Crystal	Space group	Case	Functional	Remark	Specific surface energy [J/m2]
La3Cu3Sb4	I-43d	(310) surface	r²SCAN	may be polar	1.04
PaNi5	P6/mmm	(0001) surface	r²SCAN	-	2.25